Simulation summary

PBEsol on r2SCAN+rVV10 geometries run on free-standing HfO₂ slab (parent phase: polar orthorhombic Pca21, orientation: (010), cation layers: 6), polar axis c, with 4 H2O taken up on each face per 26 Å² cell (remark: not checked against measurements) finished: excess energy over the bulk monoclinic (P21/c) polymorph and free H₂O molecules at 0 K = -242.8 meV per cation, parent bulk phase energy with the monoclinic (P21/c) bulk set to zero = 60.0 meV per cation